baddeleyite (ZrO2), (F_O + Sr_Zr) complex, charge 0, spin 1/2, on the O site with 3 Zr at a mean 2.09 Å, about C1 symmetry, nucleus: Zr with 7 O at 2.05 to 2.25 Å, 3.12 Å from the atom with the most spin | PBEsol on HSE06 geometries (remark: this charge is never the stable one; the isotropic part is numerically unsure by about 3 MHz; the isotropic part lacks core polarization) | ⁹¹Zr isotropic hyperfine coupling constant: 4.02 MHz